[one-shot HSE06 on r2SCAN+rVV10 orbitals and geometries] free-standing (111) slab of monoclinic (P21/c) ZrO2 with 6 cation layers, clean, 1 Al-for-Zr substitution and 1 H interstitial per surface cell of 49 Å², dopants in the second cation layer (remark: the same calculation in r2SCAN+rVV10 missed its lab check): Al segregation energy with respect to the middle of the slab (negative values favor segregation) = -0.296 eV per Al
[PBEsol on r2SCAN+rVV10 geometries] Pca2_1 HfO2 (111) slab in vacuum (6 cation layers), polar axis c, with 1 × (OH⁻ added on the positive face and H⁺ added on the negative face), doped with 1 Al for Hf and 1 interstitial H per 45 Å² cell, dopants in the outermost cation layer at the polarization's negative face (remark: the same calculation in r2SCAN+rVV10 missed its lab check; includes a lasting rearrangement of the host): Al segregation energy with respect to the middle of the slab (negative values favor segregation) = -1.250 eV per Al